{"formula": "Ag40BiSb7S32", "sg": "Cm", "xc": "r²SCAN with spin-orbit coupling", "r²SCAN-calculated overall uniaxial share of spin polarisation at the conduction band edge [%]": 89, "valley splitting energy at the top of the valence band with the r2SCAN meta-GGA [meV]": 0.000}